compound; space group; case; functional; computed bandgap [eV]; experiment
HfTiO4; P21; -; PBEsol; 2.54; HfTiO4 (orthorhombic, Pbcn): optical gap = 3.42 eV (film, annealed, indirect allowed transition, XPS Hf:Ti 0.38:0.62, optical absorption)
tetragonal Ga2Ru; No. 123; -; PBEsol; 0.00; Ga2Ru (Fddd): band gap = 0.42 eV (thermal gap)
cubic ordered Sn0.5Ge0.5Te; No. 227; -; GLLB-SC; 0.47; -
trigonal Cu2In; No. 164; at the lattice parameters of AgCu2; LDA; 0.00; -
O2Ti (anatase); -; -; HSE06; 3.52; band gap = 3.2 eV (anatase, bulk value)
monoclinic ordered Hf0.5Zr0.5S2; No. 10; under biaxial strain of -2% in the (100) plane; PBE; 0.60; -
cubic MgO6Sr2W; -; at a pressure of 2 GPa; r2SCAN; 3.08; MgO6Sr2W (phase not stated) at ambient pressure: optical gap = 3.6 eV (absorption onset, approximate)
monoclinic ordered Ge0.5Si0.5O2; No. 4; -; PBE; 3.85; -
trigonal ordered Hf0.6Zr0.4Se2; No. 164; under biaxial strain of +1% in the (0001) plane; HSE06@PBE; 1.01; -
LaYO3; P3m1; +1.5% uniaxial strain along [0001], other dimensions held; HSE06; 5.54; -
hexagonal Cl2CrP2W; No. 187; -; PBEsol; 0.00; -
tetragonal CdO2Sn; No. 99; -; revPBE+D3(BJ); 0.62; -